Relaxed structures from a DFT study of Zn on Hf's site near the interface of amorphous HfO2 on amorphous InGaZn4O7

They can include metastable forms and reference structures, such as a clean host or a free molecule. Learned potentials proposed many of the starting structures, and made any amorphous part.

A periodic cell (Ga11Hf39In11O157Zn45, charge -1, net moment 1 μB), relaxed in r2SCAN:
263
Lattice="11 0 0 0 11 0 0 0 26.5684" pbc="T T T"
O 0.015 7.184 0.596
O 3.06 6.755 0.662
In 1.619 2.503 0.788
O 9.611 9.522 0.856
O 6.46 8.849 1.031
Zn 0.069 10.836 1.018
Zn 7.308 7.107 1.125
O 6.15 5.536 1.322
Zn 5.938 1.811 1.366
O 1.498 4.513 1.393
O 1.777 9.962 1.556
In 7.784 10.43 1.555
O 5.177 0.048 1.818
Zn 2.587 8.31 1.792
O 10.909 1.633 1.96
Zn 4.442 6.054 2.009
Zn 3.286 0.043 2.208
Zn 10.124 7.968 2.196
O 7.835 1.387 2.292
O 2.638 1.861 2.48
O 5.442 3.201 2.608
Ga 9.313 2.336 2.723
O 8.912 4.109 2.654
Zn 6.941 4.344 2.686
Zn 5.462 9.134 2.739
O 8.414 7.241 2.77
O 4.138 7.799 2.925
Zn 1.455 5.139 3.191
O 3.451 5.401 3.597
O 0.117 6.482 3.633
O 7.046 9.944 3.636
Zn 0.977 1.837 3.693
In 3.752 3.218 3.73
O 10.247 9.15 3.912
In 9.038 5.702 4.108
O 3.957 10.531 4.077
Zn 5.757 0.311 4.302
O 1.703 3.53 4.406
O 9.972 1.865 4.476
O 2.147 8.331 4.543
Zn 8.213 8.725 4.539
O 7.093 4.877 4.613
Ga 3.553 6.969 4.699
Zn 10.137 10.932 4.708
Ga 0.369 7.92 4.777
O 5.008 2.066 5.041
O 1.245 0.28 5.087
Ga 2.691 9.993 5.21
Zn 6.374 3.352 5.465
O 8.285 7.184 5.676
O 5.056 7.375 5.686
Zn 1.049 4.676 5.894
O 10.055 4.953 5.852
Zn 9.567 3.053 6.073
Zn 6.529 6.133 6.093
O 8.897 10.355 6.097
O 2.415 6.087 6.228
O 5.999 10.836 6.353
Ga 1.175 1.336 6.636
O 0.104 7.915 6.59
O 7.776 2.398 6.706
Zn 5.371 8.982 6.709
Zn 4.671 1.278 6.764
Ga 7.68 0.479 6.912
O 0.469 2.99 6.913
O 5.359 4.503 6.873
O 3.255 9.424 6.911
In 9.471 6.554 7.333
O 2.846 1.086 7.388
Zn 10.206 9.555 7.383
Zn 3.714 5.274 7.495
Zn 1.994 7.671 7.567
O 0.082 0.303 7.711
O 7.647 5.507 7.968
O 6.346 8.332 8.325
In 6.604 3.628 8.399
O 5.223 2.009 8.5
Ga 2.658 10.449 8.482
O 7.696 0.259 8.734
Zn 0.645 3.877 8.707
O 10.714 5.574 8.738
O 3.474 6.892 8.837
O 9.404 8.384 8.763
O 2.61 4.141 8.877
O 1.438 9.095 8.865
Zn 3.323 2.353 9.206
Ga 0.238 0.929 9.446
Zn 4.638 8.351 9.413
Zn 5.758 0.529 9.604
In 6.738 6.447 9.591
O 4.197 10.245 9.598
O 2.044 0.784 9.836
O 10.675 2.603 9.817
In 7.704 9.336 9.791
O 5.341 4.893 10.035
In 10.931 8.943 10.332
Zn 8.281 1.348 10.421
O 7.372 3.11 10.41
In 3.291 5.509 10.449
O 10.1 10.896 10.405
Ga 10.289 5.912 10.468
O 6.05 7.999 10.838
O 8.434 6.123 10.879
O 4.066 2.108 11.051
O 0.532 7.11 11.106
O 6.912 10.989 11.096
Zn 5.575 3.356 11.358
O 8.938 8.878 11.512
In 3.34 10.994 11.531
Zn 8.414 4.262 11.628
O 10.413 4.551 11.732
Zn 10.763 2.625 11.776
O 1.595 9.805 11.943
O 2.277 4.609 12.084
O 3.717 6.889 12.116
Zn 2.073 7.961 12.173
O 9.08 1.602 12.314
Zn 9.404 10.633 12.265
Zn 2.731 2.681 12.391
Zn 8.306 7.381 12.535
Ga 5.179 7.957 12.543
O 4.723 9.745 12.597
Zn 6.391 10.792 12.947
O 1.015 1.826 12.98
Zn 0.575 5.461 13.057
O 5.142 4.018 13.173
O 6.549 7.047 13.415
O 3.717 0.947 13.473
O 8.18 4.113 13.562
Zn 3.483 5.138 13.614
Zn 1.056 10.869 13.69
O 6.541 1.626 13.798
O 1.397 7.132 13.789
Ga 8.273 2.28 13.881
O 9.551 6.675 13.877
O 10.214 9.98 13.902
Zn 6.481 5.105 13.958
Zn 10.749 8.125 14.335
O 7.174 9.601 14.298
O 2.945 3.221 14.387
O 10.942 4.278 14.631
Zn 4.087 10.274 14.603
Hf 4.8 2.255 14.677
O 4.524 8.227 14.752
O 2.19 9.742 14.896
Hf 1.133 2.695 14.987
O 9.336 1.547 15.2
Hf 9.276 5.252 15.314
Hf 2.592 7.732 15.42
Hf 8.757 10.325 15.394
O 3.107 5.77 15.452
Hf 6.518 7.863 15.525
O 0.98 0.861 15.62
O 7.258 5.905 15.6
O 4.76 0.704 16.027
O 5.091 3.779 16.055
O 8.478 8.352 16.126
O 8.189 3.762 16.225
O 0.652 7.97 16.167
O 7.523 0.488 16.514
O 10.242 10.007 16.685
O 1.849 3.309 16.808
Hf 1.312 10.274 16.874
O 5.389 6.584 17.022
O 5.891 9.115 17.025
Hf 3.385 4.648 17.131
O 9.808 6.024 17.085
Hf 8.73 2.07 17.228
O 2.914 8.778 17.197
Hf 6.606 4.741 17.367
Hf 10.118 8.011 17.488
Hf 5.845 0.089 17.657
O 1.946 0.686 18.104
O 10.26 3.525 18.055
Hf 4.482 7.937 18.193
O 10.167 1.044 18.299
O 7.245 2.901 18.327
O 2.983 6.246 18.355
Hf 0.908 2.302 18.517
O 4.896 4.306 18.507
O 7.707 5.847 18.738
O 0.383 9.338 18.682
O 8.765 8.675 18.935
O 7.533 0.338 18.962
O 4.734 9.889 18.982
O 5.087 1.5 19.179
O 2.308 3.824 19.203
Hf 9.6 5.131 19.163
O 0.222 6.734 19.25
Hf 9.367 10.617 19.575
O 5.622 7.41 19.85
Hf 4.178 3.247 20.075
Hf 1.834 5.679 20.096
Hf 7.226 2.027 20.283
Hf 7.666 7.675 20.288
O 8.667 3.65 20.362
Hf 1.106 8.847 20.448
O 0.599 2.003 20.514
O 2.407 10.361 20.618
Hf 4.366 10.994 20.561
O 2.725 7.56 20.679
O 10.939 4.675 20.774
O 8.98 1.134 20.851
O 8.973 6.399 20.955
O 3.345 1.703 21.147
O 5.888 3.408 21.099
O 10.868 10.376 21.066
O 6.206 0.514 21.34
O 3.506 4.912 21.262
O 8.359 9.55 21.298
Hf 9.983 2.759 21.587
Hf 4.726 7.398 21.707
Hf 1.598 0.805 21.883
O 4.744 9.457 21.91
O 10.952 7.957 22.063
O 6.743 8.002 22.16
O 1.381 5.901 22.385
Hf 10.224 5.891 22.47
O 5.824 5.89 22.649
Hf 6.674 10.098 22.643
O 7.894 2.586 22.653
O 1.64 3.049 22.865
Hf 9.959 9.903 22.902
O 10.843 1.096 23.029
Hf 6.486 4.02 22.972
O 1.523 9.709 22.986
O 10.304 3.933 23.243
Hf 2.824 4.523 23.179
O 3.551 7.234 23.342
O 8.335 5.478 23.468
Hf 1.538 7.715 23.477
O 4.564 3.525 23.633
O 8.315 10.902 23.604
O 2.605 0.845 23.712
O 8.849 8.293 23.819
O 5.748 0.848 23.998
Hf 7.188 7.028 24.078
Hf 0.404 2.502 24.54
O 0.001 6.762 24.533
O 6.23 8.933 24.474
Hf 7.667 1.473 24.71
O 10.817 9.677 24.804
Hf 4.15 1.798 24.851
Zn 9.062 4.161 24.933
O 2.499 5.669 24.904
O 7.119 3.587 24.971
Hf 1.906 10.475 25.012
O 4.918 9 25.096
O 9.466 2.136 25.184
O 5.636 6.199 25.273
O 2.265 8.477 25.282
O 2.309 2.955 25.42
Hf 3.916 7.161 25.409
Hf 9.847 8.13 25.696
O 10.902 4.202 25.772
O 8.208 6.992 25.942
O 3.565 0.175 26
O 0.799 0.902 26.016
Zn 5.867 4.426 26.277
O 7.09 0.465 26.364
O 5.014 2.69 26.415
Hf 1.076 5.673 26.384
Zn 5.385 10.341 26.491

A periodic cell (Ga11Hf39In11O157Zn45, net moment 2 μB), relaxed in r2SCAN:
263
Lattice="11 0 0 0 11 0 0 0 26.5684" pbc="T T T"
O 4.479 8.647 0.401
O 3.018 6.595 0.647
O 0.007 7.185 0.564
In 1.466 2.542 0.853
O 9.631 9.529 0.851
Zn 0.115 10.8 1.027
Zn 7.388 6.962 1.139
O 6.635 8.739 1.157
Zn 5.929 1.79 1.33
O 6.152 5.479 1.348
O 1.369 4.528 1.452
Zn 2.797 8.358 1.538
In 7.819 10.476 1.496
O 1.823 9.967 1.551
O 5.211 10.992 1.627
O 10.877 1.586 2.025
Zn 4.42 6.052 1.985
Zn 3.329 0.065 2.105
O 7.835 1.433 2.173
Zn 10.169 7.962 2.172
O 2.634 1.849 2.468
O 5.46 3.115 2.648
Ga 9.298 2.336 2.75
O 8.899 4.107 2.686
Zn 6.923 4.303 2.718
Zn 5.431 9.136 2.716
O 8.451 7.237 2.773
O 4.165 7.754 2.986
Zn 1.476 5.165 3.223
O 3.469 5.362 3.621
O 7.057 9.992 3.597
Zn 0.987 1.818 3.711
In 3.738 3.193 3.731
O 0.117 6.487 3.668
O 10.254 9.162 3.907
O 4.013 10.526 3.989
In 9.047 5.698 4.127
Zn 5.788 0.29 4.382
O 1.701 3.507 4.43
O 9.931 1.855 4.503
Zn 8.213 8.721 4.482
O 7.089 4.867 4.632
O 2.167 8.339 4.618
Ga 3.577 6.974 4.686
Zn 10.134 10.93 4.715
Ga 0.386 7.942 4.778
O 1.283 0.294 5.087
O 4.997 2.049 5.067
Ga 2.743 10.015 5.16
Zn 6.35 3.351 5.486
O 8.277 7.196 5.659
O 5.039 7.355 5.755
Zn 1.041 4.676 5.904
O 10.042 4.952 5.871
Zn 9.556 3.055 6.095
Zn 6.53 6.134 6.105
O 8.896 10.366 6.106
O 2.399 6.081 6.243
O 6.013 10.836 6.378
Ga 1.183 1.349 6.638
O 0.085 7.919 6.587
O 7.765 2.408 6.726
Zn 4.675 1.276 6.798
Zn 5.363 8.978 6.753
Ga 7.694 0.489 6.938
O 0.459 2.994 6.92
O 5.346 4.491 6.883
O 3.305 9.506 6.885
In 9.459 6.574 7.334
O 2.845 1.137 7.412
Zn 10.211 9.562 7.387
Zn 3.716 5.298 7.499
Zn 1.987 7.671 7.55
O 0.083 0.314 7.699
O 7.619 5.533 7.967
In 6.581 3.653 8.422
O 6.349 8.348 8.356
O 5.233 2.016 8.514
Ga 2.664 10.466 8.471
Zn 0.638 3.886 8.715
O 10.689 5.573 8.731
O 7.705 0.271 8.751
O 3.478 6.91 8.838
O 9.402 8.387 8.759
O 1.441 9.107 8.821
O 2.602 4.157 8.88
Zn 3.313 2.368 9.212
Ga 0.232 0.932 9.44
Zn 4.635 8.361 9.462
Zn 5.745 0.548 9.639
In 6.736 6.467 9.613
O 4.193 10.256 9.597
O 2.035 0.783 9.835
O 10.669 2.604 9.81
In 7.712 9.348 9.809
O 5.337 4.904 10.02
In 10.955 8.948 10.329
Zn 8.268 1.364 10.43
O 7.365 3.13 10.405
O 10.101 10.883 10.386
In 3.279 5.525 10.453
Ga 10.287 5.921 10.467
O 8.434 6.128 10.876
O 6.051 8.003 10.864
O 4.071 2.111 11.037
O 0.552 7.109 11.072
O 6.907 10.992 11.1
Zn 5.569 3.371 11.365
O 8.946 8.87 11.507
In 3.32 10.994 11.533
Zn 8.414 4.276 11.64
O 10.414 4.556 11.722
Zn 10.765 2.634 11.774
O 1.578 9.794 11.917
O 2.279 4.606 12.073
O 3.712 6.904 12.088
Zn 2.067 7.96 12.194
Zn 9.412 10.637 12.25
O 9.076 1.608 12.294
Zn 2.735 2.679 12.393
Zn 8.307 7.389 12.556
Ga 5.166 7.958 12.59
O 4.707 9.75 12.582
Zn 6.369 10.799 12.949
O 1.014 1.825 12.964
Zn 0.538 5.467 13.081
O 5.132 4.029 13.163
O 6.554 7.03 13.418
O 3.706 0.95 13.452
O 8.173 4.112 13.559
Zn 3.466 5.132 13.616
Zn 1.051 10.867 13.691
O 6.536 1.636 13.777
O 1.392 7.123 13.795
Ga 8.272 2.284 13.877
O 9.573 6.65 13.865
O 10.216 9.976 13.874
Zn 6.476 5.09 13.98
Zn 10.741 8.125 14.346
O 7.159 9.601 14.271
O 2.938 3.215 14.387
O 10.925 4.269 14.636
Zn 4.079 10.271 14.602
Hf 4.796 2.25 14.673
O 4.519 8.206 14.71
O 2.191 9.725 14.879
Hf 1.126 2.692 14.986
O 9.338 1.536 15.177
Hf 9.277 5.26 15.351
O 3.106 5.761 15.441
Hf 2.583 7.722 15.441
Hf 8.745 10.334 15.355
Hf 6.508 7.846 15.531
O 0.991 0.848 15.587
O 7.263 5.89 15.612
O 4.76 0.696 16.007
O 5.089 3.767 16.039
O 8.49 8.336 16.055
O 8.206 3.75 16.228
O 0.647 7.98 16.171
O 7.528 0.485 16.503
O 10.229 10.021 16.637
O 1.832 3.31 16.808
Hf 1.298 10.286 16.867
O 5.387 6.59 17.02
O 5.881 9.121 16.993
Hf 3.385 4.631 17.123
O 9.827 6.036 17.12
Hf 8.732 2.058 17.235
O 2.902 8.789 17.201
Hf 6.608 4.711 17.382
Hf 10.074 8.04 17.464
Hf 5.856 0.085 17.644
O 1.938 0.704 18.08
O 10.257 3.538 18.077
Hf 4.474 7.934 18.204
O 10.18 1.059 18.296
O 7.242 2.861 18.332
O 2.977 6.241 18.3
Hf 0.908 2.32 18.527
O 4.89 4.285 18.506
O 7.694 5.771 18.728
O 0.264 9.411 18.688
O 8.66 8.665 18.823
O 4.731 9.9 18.942
O 7.536 0.309 18.965
O 5.092 1.516 19.191
O 2.319 3.83 19.219
Hf 9.563 5.111 19.198
O 0.287 6.862 19.336
Hf 9.391 10.579 19.55
O 5.671 7.487 19.847
Hf 4.188 3.265 20.106
Hf 1.859 5.707 20.078
Hf 7.21 1.968 20.314
Hf 7.694 7.767 20.345
O 8.644 3.627 20.378
Hf 1.078 8.797 20.398
Hf 4.326 0.01 20.501
O 0.628 2.032 20.535
O 2.382 10.345 20.513
O 2.795 7.609 20.558
O 10.94 4.698 20.769
O 8.985 1.097 20.858
O 8.969 6.417 20.968
O 5.899 3.399 21.136
O 10.94 10.405 21.089
O 3.318 1.697 21.174
O 3.59 5.038 21.194
O 8.604 9.412 21.182
O 6.167 0.449 21.365
Hf 9.994 2.745 21.584
Hf 4.707 7.464 21.662
Hf 1.57 0.72 21.84
O 4.561 9.516 21.927
O 10.977 8.044 22.105
O 6.687 8.206 22.217
O 1.41 6.025 22.308
Hf 10.25 5.924 22.469
O 5.855 5.975 22.583
O 7.868 2.557 22.683
Hf 9.811 9.903 22.811
O 10.826 1.191 22.966
O 1.734 3.381 23.012
Hf 6.541 4.104 22.978
O 1.752 9.768 23.008
Hf 6.226 10.218 22.959
O 10.286 3.965 23.215
Hf 2.982 4.793 23.165
O 3.57 7.269 23.323
O 8.28 5.521 23.514
Hf 1.552 7.78 23.507
O 8.137 10.841 23.524
O 4.625 3.615 23.672
O 2.33 1.097 23.786
O 8.843 8.276 23.801
O 5.654 0.873 24.032
Hf 7.105 7.152 24.066
Hf 0.541 2.534 24.486
O 0 6.749 24.52
Hf 7.725 1.51 24.642
O 5.714 8.831 24.598
O 10.829 9.655 24.698
Hf 4.043 1.941 24.88
Zn 9.116 4.159 24.905
O 2.528 5.798 24.896
O 7.165 3.572 24.98
Hf 1.879 10.512 24.995
O 9.511 2.112 25.127
O 5.62 6.129 25.242
O 2.285 8.519 25.299
Hf 4.041 7.339 25.438
O 2.359 2.994 25.605
Hf 9.86 8.132 25.644
O 3.65 0.127 25.788
O 10.958 4.168 25.756
O 8.158 7.096 25.936
O 0.798 0.912 26.061
O 7.096 0.33 26.241
Zn 5.873 4.436 26.236
Zn 5.426 10.195 26.23
O 5.059 2.687 26.416
Hf 1.128 5.691 26.382

A periodic cell (Ga11Hf39In11O157Zn45, charge +1, net moment 1 μB), relaxed in r2SCAN:
263
Lattice="11 0 0 0 11 0 0 0 26.5684" pbc="T T T"
O 4.952 8.773 0.377
O 0.022 7.198 0.579
O 3.064 6.72 0.661
In 1.489 2.519 0.885
O 9.52 9.511 0.855
Zn 0.037 10.788 1.028
Zn 7.348 6.907 1.136
O 6.189 8.579 1.175
O 6.104 5.453 1.335
Zn 5.909 1.833 1.382
O 1.46 4.535 1.434
O 1.85 10.003 1.439
In 7.588 10.415 1.557
Zn 2.721 8.369 1.68
O 5.337 0.116 2.047
O 10.86 1.577 2.009
Zn 4.389 5.996 2.024
Zn 3.391 0.031 2.133
Zn 10.098 7.964 2.186
O 7.796 1.395 2.251
O 2.616 1.8 2.5
O 5.363 3.207 2.619
O 8.873 4.078 2.688
Zn 6.901 4.288 2.724
O 8.402 7.189 2.719
Ga 9.271 2.304 2.756
O 4.073 7.718 2.985
Zn 5.377 9.048 3.086
Zn 1.407 5.142 3.224
O 3.402 5.354 3.638
O 7.068 9.852 3.611
Zn 0.959 1.78 3.717
In 3.679 3.201 3.741
O 0.063 6.466 3.66
O 10.234 9.137 3.915
Zn 5.705 0.423 4.106
In 9.001 5.689 4.117
O 3.957 10.42 4.069
O 1.636 3.494 4.415
O 9.927 1.83 4.505
O 7.059 4.865 4.633
O 2.108 8.302 4.618
Zn 8.241 8.771 4.647
Ga 3.5 6.93 4.727
Zn 10.134 10.911 4.722
Ga 0.334 7.9 4.793
O 4.951 2.067 5.041
O 1.238 0.259 5.106
Ga 2.673 9.964 5.221
Zn 6.316 3.348 5.478
O 8.262 7.167 5.677
O 5.027 7.376 5.681
Zn 1.006 4.655 5.905
O 10.015 4.934 5.865
Zn 9.532 3.038 6.085
Zn 6.492 6.133 6.096
O 8.875 10.323 6.099
O 2.375 6.058 6.252
O 5.993 10.826 6.265
Ga 1.157 1.332 6.646
O 0.059 7.894 6.604
Zn 4.658 1.214 6.742
O 7.737 2.388 6.701
Zn 5.354 8.993 6.695
Ga 7.642 0.465 6.89
O 0.442 2.98 6.928
O 5.327 4.505 6.879
O 3.253 9.432 6.927
In 9.441 6.537 7.342
O 2.83 1.088 7.389
Zn 10.2 9.544 7.411
Zn 3.684 5.263 7.512
Zn 1.956 7.659 7.577
O 0.043 0.308 7.702
O 7.612 5.5 7.974
O 6.321 8.331 8.314
In 6.564 3.627 8.401
O 5.207 1.993 8.469
Ga 2.634 10.445 8.485
O 7.663 0.248 8.711
Zn 0.622 3.87 8.72
O 10.688 5.565 8.74
O 3.445 6.893 8.84
O 9.371 8.366 8.767
O 1.389 9.104 8.841
O 2.587 4.135 8.884
Zn 3.308 2.345 9.187
Ga 0.211 0.924 9.441
Zn 4.618 8.35 9.408
Zn 5.733 0.535 9.606
In 6.723 6.447 9.597
O 4.174 10.243 9.596
O 2.016 0.782 9.827
O 10.648 2.596 9.819
In 7.683 9.337 9.785
O 5.321 4.891 10.014
In 10.908 8.941 10.343
Zn 8.266 1.35 10.4
O 7.355 3.113 10.391
In 3.271 5.508 10.449
O 10.061 10.886 10.377
Ga 10.27 5.912 10.471
O 6.038 7.998 10.829
O 8.415 6.116 10.879
O 4.06 2.104 11.025
O 0.521 7.108 11.094
O 6.898 10.991 11.079
Zn 5.564 3.356 11.351
O 8.915 8.871 11.505
In 3.315 10.996 11.523
Zn 8.401 4.258 11.632
O 10.403 4.553 11.731
Zn 10.762 2.631 11.778
O 1.569 9.807 11.923
O 2.274 4.603 12.079
O 3.702 6.897 12.091
Zn 2.061 7.97 12.168
Zn 9.372 10.64 12.242
O 9.068 1.614 12.29
Zn 2.742 2.68 12.395
Zn 8.289 7.379 12.543
Ga 5.163 7.96 12.542
O 4.7 9.747 12.576
Zn 6.364 10.798 12.929
O 1.016 1.845 12.984
Zn 0.554 5.471 13.061
O 5.139 4.025 13.152
O 3.718 0.962 13.448
O 6.526 7.037 13.411
O 8.176 4.123 13.567
Zn 3.486 5.151 13.595
Zn 1.034 10.892 13.686
O 6.539 1.629 13.773
O 1.382 7.142 13.778
Ga 8.269 2.292 13.862
O 9.545 6.683 13.88
O 10.2 10 13.867
Zn 6.476 5.093 13.983
Zn 10.738 8.15 14.309
O 7.153 9.603 14.267
O 2.959 3.233 14.403
O 10.942 4.302 14.645
Zn 4.069 10.283 14.59
Hf 4.809 2.259 14.666
O 4.504 8.239 14.736
O 2.172 9.759 14.882
Hf 1.143 2.725 14.992
O 9.324 1.557 15.182
Hf 9.288 5.282 15.347
Hf 8.731 10.356 15.348
O 3.119 5.788 15.42
Hf 2.566 7.744 15.413
Hf 6.495 7.865 15.507
O 0.979 0.893 15.614
O 7.269 5.918 15.609
O 4.749 0.713 16.013
O 5.137 3.795 16.027
O 8.46 8.376 16.1
O 0.629 7.99 16.151
O 8.218 3.786 16.25
O 7.509 0.51 16.492
O 10.223 10.049 16.622
O 1.853 3.343 16.827
Hf 1.297 10.309 16.863
O 5.379 6.581 17.014
O 5.872 9.124 16.994
Hf 3.414 4.659 17.09
O 9.821 6.058 17.137
Hf 8.734 2.07 17.221
O 2.881 8.791 17.195
Hf 6.614 4.744 17.375
Hf 10.068 8.075 17.434
Hf 5.842 0.089 17.632
O 1.95 0.714 18.095
O 10.271 3.544 18.088
Hf 4.459 7.947 18.173
O 10.175 1.065 18.301
O 7.258 2.901 18.334
O 2.973 6.227 18.302
Hf 0.927 2.33 18.527
O 4.898 4.282 18.499
O 0.294 9.426 18.651
O 7.703 5.85 18.774
O 7.54 0.333 18.94
O 8.74 8.691 18.91
O 4.729 9.901 18.948
O 5.092 1.52 19.194
Hf 9.59 5.123 19.199
O 2.323 3.802 19.27
O 0.33 6.878 19.369
Hf 9.385 10.618 19.551
O 5.647 7.433 19.801
Hf 4.2 3.252 20.093
Hf 1.886 5.687 20.088
Hf 7.22 1.999 20.272
Hf 7.681 7.662 20.262
O 8.655 3.66 20.394
Hf 1.072 8.755 20.351
Hf 4.345 0 20.522
O 0.625 2.014 20.546
O 2.393 10.306 20.535
O 2.793 7.604 20.573
O 8.984 1.122 20.839
O 10.972 4.704 20.771
O 9.033 6.43 20.954
O 5.914 3.393 21.135
O 10.887 10.334 21.077
O 3.315 1.682 21.186
O 3.639 5.087 21.151
O 6.202 0.478 21.335
O 8.371 9.514 21.301
Hf 9.99 2.732 21.592
Hf 4.714 7.439 21.616
Hf 1.57 0.687 21.819
O 4.709 9.465 21.86
O 6.73 7.944 22.123
O 0.011 7.996 22.112
O 1.479 5.967 22.379
Hf 10.291 5.911 22.463
O 7.937 2.545 22.697
O 5.626 5.849 22.7
Hf 6.577 10.062 22.682
Hf 9.861 9.85 22.844
O 10.856 1.201 22.961
Hf 6.614 4.053 22.975
O 1.729 9.79 23.032
O 1.865 3.523 23.106
O 10.407 3.95 23.221
Hf 3.327 5.022 23.191
O 3.578 7.255 23.331
O 8.28 5.478 23.426
Hf 1.562 7.774 23.538
O 8.277 10.863 23.59
O 4.652 3.533 23.657
O 2.311 1.166 23.76
O 8.839 8.255 23.806
O 5.732 0.737 24.016
Hf 7.098 7.103 24.091
O 5.867 8.781 24.401
Hf 0.543 2.508 24.534
O 0.032 6.748 24.549
Hf 7.738 1.474 24.694
O 10.86 9.6 24.724
Hf 4.088 1.907 24.856
Zn 9.152 4.137 24.91
O 7.189 3.576 24.977
O 2.625 5.799 24.962
Hf 1.881 10.527 25.008
O 9.534 2.122 25.136
O 5.596 6.126 25.283
O 2.381 8.556 25.292
Hf 4.08 7.379 25.517
O 2.399 2.912 25.635
Hf 9.841 8.127 25.695
Zn 5.521 10.329 25.679
O 3.67 0.087 25.758
O 0.002 4.176 25.768
O 8.132 7.081 25.944
O 0.774 0.898 26.052
O 7.153 0.278 26.266
Zn 5.89 4.396 26.257
O 5.128 2.613 26.371
Hf 1.162 5.704 26.391
